Ta4ZrVN6 (#174), in the unit cell of Ta4NbVN6 | r2SCAN meta-GGA | density of states within about 0.4 eV of the Fermi level: 0.158 states/eV per atom
Hf4NbMoC6 (C2/m) | DFT-LDA | density of states within about 0.4 eV of the Fermi level: 0.273 states/eV per atom
LaZnAl (#44) | HSE06 hybrid DFT | density of states within about 0.4 eV of the Fermi level: 0.429 states/eV per atom
Sc6Pd3LiAg2 (#71) | r2SCAN meta-GGA | density of states within about 0.4 eV of the Fermi level: 0.718 states/eV per atom | highest zone-centre vibration of the computed cell: 381.1 cm⁻¹ | energy of mixing from Sc2PdAg and Sc2PdLi in the Fm-3m structure: -2.506 meV/atom
Ge5Si3C6 (Cm) | r2SCAN meta-GGA | density of states within about 0.4 eV of the Fermi level: 0.098 states/eV per atom
Ti3RuRh2 (#123) | OFR2 | density of states within about 0.4 eV of the Fermi level: 1.096 states/eV per atom
TaVCu6Zn4 (#139), 15 GPa | HSE06 hybrid DFT (remark: doubtful: it relaxed to a cell whose proportions differ from the given one's by over 8%) | density of states within about 0.4 eV of the Fermi level: 0.329 states/eV per atom
PtZn3 (#123) | optB86b-vdW | density of states within about 0.4 eV of the Fermi level: 0.277 states/eV per atom
Mg4IrCu (#97) | MS-B86bl | density of states within about 0.4 eV of the Fermi level: 0.301 states/eV per atom
Zr3Al3Si2C4 (#164) | r2SCAN+SOC | density of states within about 0.4 eV of the Fermi level: 0.235 states/eV per atom
MgPd2Sb (#71) | r2SCAN meta-GGA | density of states within about 0.4 eV of the Fermi level: 0.303 states/eV per atom
CuGaTe2 (#8) | BEEF-vdW | density of states within about 0.4 eV of the Fermi level: 0.230 states/eV per atom
Ta2CrCo (#139) | r2SCAN meta-GGA | density of states within about 0.4 eV of the Fermi level: 0.581 states/eV per atom | spin polarisation near the Fermi level: 43.89 % | largest spin moment on one atom: 1.397 μB
Hf2PdSi2 (Immm) | HISS | density of states within about 0.4 eV of the Fermi level: 0.379 states/eV per atom
Y2FeZnC (P4/mmm) | HSE06 hybrid DFT | density of states within about 0.4 eV of the Fermi level: 0.330 states/eV per atom
PbTe2 (#140) | r2SCAN meta-GGA | density of states within about 0.4 eV of the Fermi level: 0.106 states/eV per atom